Compound	System	Method	Remark	Transition level (+1/−1) below E_c [eV]	Transition level (+1/−1) above E_v [eV]
N_O in a-InGaZnO4	site: O, original bonds: O–Ga 1.85 Å, O–Ga 1.86 Å, O–Zn 2.11 Å	HISS	a learned potential made the glass; not checked against measurements, and a related check on crystals missed; one site in one model; includes a lasting rearrangement of the glass	1.14	2.13